Simulation summary

- gas-phase adduct of NiCl2 with N2H4 preceding protonolysis to Ni(NH2NH)Cl and HCl, S = 1: ωB97X-D3(BJ) Ni-Cl bond length (bond that breaks during the reaction) 2.14 Å, Ni–Cl Mayer BO (bond cleaved in the reaction) 0.93, H-N bond length (bond that breaks during the reaction) 1.02 Å, H–N Mayer BO (bond cleaved in the reaction) 0.97, Ni-N bond distance (bond that forms during the reaction) 2.04 Å, bond order (Mayer) of the Ni–N bond formed on going from reactants to products 0.50
- monoclinic P21/c HfO2 with 3.12% cation-site Pb doping and 1.56% of O sites vacant for charge compensation, stress-free, Hf31PbO63 SQS supercell, one configuration: DFT (r2SCAN) (remark: not checked against measurements) one third of the trace of the optical dielectric tensor 4.63
- YNiAl4 [Cmcm], structure optimized with r2SCAN, axes chosen so that b > c > a: LAK + Boltzmann transport with a constant mean free path (remark: the same calculation in r2SCAN missed its lab check; so anisotropic that a polycrystal's value can lie far from the mean) apparent charge-carrier density from the modulus of the mean Hall constant at 295 K 4.14 ×10²² cm⁻³, carrier Hall mobility normalised to a mean free path of 1 nm at 295 K 0.910 cm² V⁻¹ s⁻¹
- Hf0.5Zr0.5O2 in the monoclinic P21/c phase with cation-site fractions of 3.12% Al and 3.12% Y and a compensating O-site vacancy fraction of 1.56%, stress-free, Hf15Zr15AlYO63 SQS supercell, one configuration: DFT (LDA) (remark: not checked against measurements) one third of the trace of the optical dielectric tensor 5.05
- amorphous 1:3:2 indium-gallium-zinc oxide, O atom (bonded to 1 In, 1 Ga and 1 Zn; 2.78 Å from the defect) at an O vacancy holding one H (charge +1; as H on metal; the missing O was bonded to 2 Ga and 1 Zn; nearest metals Ga at 1.7 Å, Zn at 1.9 Å, Ga at 2.1 Å, Ga at 2.9 Å and In at 3.5 Å): DFT (r2SCAN) (remark: not checked against measurements; a learned potential made the glass; without the cell's charged background, about 0.2 eV higher per unit of positive charge; with the core hole its sign may differ) O 1s binding energy shift without final-state effects, relative to the O average in the defect-free film -0.20 eV, initial-state O 1s core-level binding energy shift relative to the same atom in the defect-free structure -0.14 eV
- hydroxylated α-cristobalite SiO2(101) (single silanols, 4.9 OH/nm²), Hf atom (in C4H13HfN2O; bonded to 2 N and O, and to 2 O of the surface) of the adsorbed product of the step O-Hf(C5H5)(NMe2)2* + H2O → O-Hf(NMe2)2(OH)* + CpH (earlier: HfCp(NMe2)3 binds at O-H and loses NMe2 as HNMe2), adsorbed at an areal density of 0.61/nm²: PBEsol ΔSCF on r2SCAN+rVV10 geometries (remark: not checked against measurements; the product may have lower forms; less sure for a transition metal in a compound) ΔEB(Hf 4f7/2) vs. gas-phase CpHf[N(CH3)2]3 (Hf bonded to 3 N and 5 C) 1.33 eV
- cyclo[CH2CH2CH2CH2CH2CH] adsorbed on Mo(110): optB88-vdW//rev-vdW-DF2 (remark: the same calculation in rev-vdW-DF2 missed its lab check) formation energy referenced to gas-phase CH4 and H2 3.54 eV
- bare Cu(111), band of the bend of CH bonded to two C (the 3rd highest in wavenumber of 8 such; 2 modes per cell) at the reacting site after the step aniline → NHPh* + H* (aniline dissociates at a bond to H), 0.9 nm² cell: rev-vdW-DF2 (remark: such values missed their lab check in r2SCAN+rVV10; the product may have lower forms) intensity-weighted band centre (harmonic) 1146 cm^-1
- pristine β-Si3N4(0001), Si atom (bonded to 4 Cl, and to N of the surface) of intact adsorbed SiCl4, adsorbed at an areal density of 0.67/nm²: HSE06 ΔSCF on r2SCAN+rVV10 geometries (remark: its lab check passed, but had no case like this; the surface is metastable, as it has a lower form; at best metastable, as a reacted form is lower; less sure, as electrons probably drifted into a level that the hole pulls down) EB(Si 2p3/2) (adsorbate-free surface E_vac = 0, calibrated to one experimental line) 110.15 eV, Si 2p3/2 core-level shift with respect to the substrate line 3.34 eV
- CH4 adsorbed on Al-terminated RuAl(100): optB88-vdW//rev-vdW-DF2 (remark: the same calculation in rev-vdW-DF2 missed its lab check) adsorption energy E_ads (negative = bound) -0.15 eV
- polar orthorhombic ZrO2 containing Ge on 6.25% of the cation sites in a planar arrangement, adjacent cation planes normal to the b axis being filled in turn, mechanically free, Zr30Ge2O64 cell, monodomain, long axis as 1, polarization as 3, sign of P taken from the fluorite reference: r2SCAN+rVV10 (remark: not checked against measurements) stiffness coefficient C11 320 GPa, stiffness coefficient C22 379 GPa, stiffness coefficient C33 387 GPa, stiffness coefficient C23 128 GPa, stiffness coefficient C13 105 GPa, stiffness coefficient C12 133 GPa
- amorphous HfO2 surface with an OH density of 6.7 nm⁻², tetrakis(dimethylamido)hafnium adsorbed on a full inhibitor layer of aniline (bound by aniline + OH* → C6H6N* + H2O; 4.2 per nm²), in-plane cell area 1.19 nm²: transition-state theory on HSE06-D3(BJ)//r2SCAN+rVV10 (remark: not checked against measurements; one patch of a glass that a learned potential made; with estimated vibrations) log10 k_des (k_des in s⁻¹) for desorption of the intact molecule at 150 °C 10.9, log10 k_des (k_des in s⁻¹) for desorption of the intact molecule at 250 °C 12.5
- SiFI* → SiI* + F* on the Ni/Si-terminated NiSi(010) surface (lattice parameters b < a < c): harmonic transition-state theory on r2SCAN+rVV10//rev-vdW-DF2 (remark: the same calculation in rev-vdW-DF2 missed its lab check on barriers; a much lower path may exist) log10(kf/s⁻¹) at 200 °C -0.7, log10(kf/s⁻¹) at 300 °C 1.6, log10(kf/s⁻¹) at 400 °C 3.3, log10 kb (s⁻¹ per site, unit coverages) at 300 °C 0.1
- one Li atom on free-standing pristine hexagonal bilayer SiO2, where it lands: r2SCAN+rVV10 (remark: this method missed its lab check) atom-to-midplane distance of the sheet 2.60 Å
- isolated neutral H–C atom pair, classical trajectories on the repulsive branch of the lowest potential curve found, at the stated c.m. energy: scalar-relativistic MP2 (remark: not checked against measurements) momentum transfer cross-section σmt at a collision energy of 100 eV 0.375 Å², momentum transfer cross-section σmt at a collision energy of 300 eV 0.128 Å², momentum transfer cross-section σmt at a collision energy of 1000 eV 0.0279 Å²
- Rh [Fm-3m], free-standing 3.04 nm thick (100) film, 16 atomic layers, 300 K, current along [011]: DFT (r2SCAN) (remark: not checked against measurements) ballistic-limit G/W (chemical potential shift Δμ = -0.2 eV) 68.3 G₀/nm, ballistic-limit G/W (chemical potential shift Δμ = -0.1 eV) 69.2 G₀/nm, ballistic-limit G/W (chemical potential shift Δμ = +0.1 eV) 71.4 G₀/nm, ballistic-limit G/W (chemical potential shift Δμ = +0.2 eV) 71.2 G₀/nm
- interstitial C near the interface of SiO2 on the polar faces of 4H-SiC, 0.7 Å into the 4H-SiC from interface 2, the C face, (000-1), of 4H-SiC against SiO2, bonded to 1 C + 3 Si at charge +2, bonded to 1 C + 1 H + 2 Si at charge -2: HISS (remark: one site in one model; the same calculation in HSE06 missed its lab check) thermodynamic transition level ε(+2/+1) relative to the 4H-SiC valence band maximum 0.64 eV, thermodynamic transition level ε(+1/0) relative to the 4H-SiC valence band maximum 1.56 eV
- the reaction AlHCl2* → AlHCl* + Cl* on Al-terminated θ-CuAl2(001): harmonic transition-state theory on RPBE//rev-vdW-DF2 log10(kf/s⁻¹) at 200 °C 10.8, log10(kf/s⁻¹) at 300 °C 11.1, log10(kf/s⁻¹) at 400 °C 11.4, log10 kb (s⁻¹ per site, unit coverages) at 300 °C 10.2, reactive sticking coefficient at 300 °C (log10) 0.0
- bare monoclinic ZrO2(-111), surface Zr atom (bonded to 7 O, and to Cl of the adsorbate; 1.4 Å below the adsorbate-free surface's top heavy atom) beside the adsorbed product of the step HfCl3* → HfCl2* + Cl* (earlier: HfCl4 dissociates at its bond to Cl), coverage 0.75 per nm²: HSE06 ΔSCF on r2SCAN+rVV10 geometries (remark: its lab check passed, but had no case like this; its calibration, in a metal, may not carry over; the product may have lower forms; less sure for a transition metal in a compound) EB(Zr 3d5/2) (adsorbate-free surface E_vac = 0, calibrated to one experimental line) 186.75 eV
- tetragonal HfO2:Ce (P42/nmc, Ce at 6.25% of cations), in-plane cell vectors of the polar phase's (111) plane scaled by 0% biaxial strain, own orientation of lowest energy, one special quasi-random Hf30Ce2O64 cell: DFT (PBEsol) (remark: not checked against measurements) calculated band gap (counting any defect levels) 2.43 eV
- the aqueous conversion of [Ge(C6H4O2)(OH)2(H2O)] (trigonal bipyramidal, singlet, ligand bound by 2 phenolic O) to [Ge(C6H5O2)(OH)3] (tetrahedral, singlet, ligand bound by 1 phenolic O, protonated at phenolic O), balanced by liquid water; ligand, in any protonation state: catecholate: r2SCAN-D4/SMD//B3LYP-D4 with no outer waters (remark: not checked against measurements) standard Gibbs free energy change at 25 °C 12.2 kJ mol⁻¹
- adsorbed Sb cluster of size n = 5 on W(110), lowest-energy isomer identified, without surface reaction: r2SCAN+rVV10 (remark: this method missed its lab check) island binding energy per atom with respect to well-separated adatoms (> 0 if bound) -0.19 eV, Eb = (E_slab + n E_atom − E_cluster/slab)/n 4.74 eV, fragmentation energy into adsorbed clusters of 3 and 2 atoms -0.22 eV
- Pca2₁ ZrO2 with 6.25% Pr on cation sites, compensated by vacancies on 1.56% of O sites, stress-free, Zr30Pr2O63 SQS supercell, one configuration: DFT (PBEsol) ⟨ε^S⟩, static relative permittivity 27.3, static k value along the long a-axis at fixed strain 23.0, constant-strain static dielectric constant, b-axis component 29.0, static k value along the polar c axis at fixed strain 29.7
- melt-quenched amorphous InGaZnO4 (quench rate 3 K/ps), O atom (bonded to 2 In and 1 Ga; 2.80 Å from the defect) at an O vacancy (charge +2; the missing O was bonded to 1 In, 1 Ga and 1 Zn; nearest metals Zn at 2.2 Å, Ga at 2.5 Å, In at 2.7 Å, Ga at 3.2 Å and In at 3.4 Å): HSE06 on r2SCAN geometries (remark: such values missed their lab check; a learned potential made the glass) ¹⁷O QCC (C_Q) 4.41 MHz